Compound, Space group, Functional, Bulk modulus K [GPa]
Ag3 Cl6 Sc1, R-3, GGA-PBEsol, 43